Ga at the coincidence interface of Cu(111) with β-Si3N4(0001), most stable site, one solute atom per 0.50 nm², matched at 9:1 surface cells, rotated by 0°, Si3N4 strained by -0.3% and -0.3% by DFT-r2SCAN (remark: an idealized interface, with no sites tried inside the Si3N4) → distance between the gallium solute and its closest copper neighbor 2.50 Å, Ga solute charge from Bader analysis 0.27 e, Voronoi volume VV of solute Ga 13.3 Å^3